r2SCAN gives GeSi<sub>5</sub>N<sub>8</sub> [I-4, tetragonal] a m<sub>e</sub>* of 0.68 m_0. r2SCAN predicts that CdZnTe<sub>2</sub> [Cm, monoclinic] (-3% (001) biaxial strain) has a m<sub>e</sub>* of 0.11 m_0. PBE predicts that an atomically thin sheet of Bi<sub>3</sub>AsSe<sub>6</sub> has a m<sub>e</sub>* of 0.12 m_0. r2SCAN gives Al<sub>5</sub>BN<sub>6</sub> [P3m1, trigonal] (at 10 gigapascals) a m<sub>e</sub>* of 0.39 m_0. AM05 gives Na2NiO2 [I4/mmm] a m<sub>e</sub>* of 2.40 m_0. r2SCAN predicts that La<sub>2</sub>LuAlO<sub>6</sub> [C2/m, monoclinic] (under uniaxial strain of -0.8% in the [001] direction) has a m<sub>e</sub>* of 1.03 m_0. WC gives Cs2TaNbO6 [Pmm2] a m<sub>e</sub>* of 0.49 m_0. TPSS gives strontium aluminum niobate [P4/mmm, tetragonal] (same cell size and shape as Sr<sub>2</sub>ScNbO<sub>6</sub>) (remark: doubtful) a m<sub>e</sub>* of 0.41 m_0. PBE predicts that Na<sub>2</sub>NiF<sub>6</sub> [Fm-3m, cubic] has a m<sub>e</sub>* of 1.85 m_0. PBE gives CdZnSiTe<sub>4</sub> [Ama2, orthorhombic] a m<sub>e</sub>* of 0.68 m_0. rev-vdW-DF2 gives PbSnNF [Amm2] a m<sub>e</sub>* of 0.25 m_0. PBE gives Cd<sub>2</sub>ZnSe<sub>3</sub> [I-4m2, tetragonal] (+2% (001) biaxial strain) a m<sub>e</sub>* of 0.06 m_0.